Calculated properties

Task: estimate the HSE06 on r2SCAN geometries result for an In atom (bonded to 6 O; 2.92 Å from the defect) at interstitial H (charge -1; as a hydroxyl; nearest metals Zn at 2.6 Å, In at 2.7 Å, In at 2.7 Å, In at 2.7 Å and In at 2.9 Å) in amorphous InGaZnO4 (cooled at 270 K/ps) (remark: such values missed their lab check, which had only other elements; a learned potential made the glass; it may ionize in a larger cell; metals trap two of the electrons, and in HSE06 such forms are almost never as stable as charge +1; the sign means little, as η is near 1).
Answer: ¹¹⁵In quadrupolar coupling constant C_Q 290 MHz